Calculated properties

According to r2SCAN+rVV10, a Pca2_1 HfO2 (011) slab in vacuum (8 cation layers) (polarized along c, with F⁻ and H⁺ adsorbed on the positive and negative surfaces respectively, each at a coverage of 1 per 37 Å²) (remark: not checked against measurements) has a mean bond length of F bound to 1 cation (at the polarization's positive face) of 1.90 Å, a mean Bader charge of F bound to 1 cation (at the polarization's positive face) of -0.69 e, a mean d(M–O_2c) at the P⁺ surface of 1.97 Å, an average Bader charge on O atoms bonded to 2 cations at the positively polarized surface of -1.25 e, a mean d(M–O_3c) at the P⁺ surface of 2.09 Å and an average Bader charge on O atoms bonded to 3 cations at the positively polarized surface of -1.29 e.
At the r2SCAN+rVV10 level, a Pca2_1 ZrO2 (101) slab in vacuum (8 cation layers) (polar c axis, 1×2 supercell, 1 F⁻ adsorbed on the positive surface and as many O replaced by F on the negative surface per 74 Å² cell) (remark: not checked against measurements) shows a mean bond length of F bound to 1 cation (at the polarization's negative face) of 1.92 Å, a mean Bader charge of F bound to 1 cation (at the polarization's negative face) of -0.71 e, a mean cation–O bond length for 2-coordinate O on the negatively polarized surface of 2.01 Å, an average net Bader charge of O with 2 cation neighbors at the P− surface of -1.25 e, a mean cation–O bond length for 3-coordinate O on the negatively polarized surface of 2.13 Å and an average net Bader charge of O with 3 cation neighbors at the P− surface of -1.32 e.
According to r2SCAN+rVV10, a free-standing (110) film of 8 cation layers cut from monoclinic (P21/c) Hf0.5Zr0.5O2 (Hf and Zr in alternate planes, with 2 × (O replaced by 2 F) on each face per 38 Å² cell) (remark: not checked against measurements) has a mean bond length of F bound to 1 cation (at the face with the higher vacuum level) of 1.89 Å, a mean Bader charge of F bound to 1 cation (at the face with the higher vacuum level) of -0.66 e, an average bond length d_avg of F coordinated to 2 metal atoms at the surface with higher E_vac of 2.12 Å, an avg. F Bader charge (bound to 2 cations, higher-E_vac face) of -0.75 e, an average bond length d_avg of F coordinated to 3 metal atoms at the surface with higher E_vac of 2.24 Å and an avg. F Bader charge (bound to 3 cations, higher-E_vac face) of -0.78 e.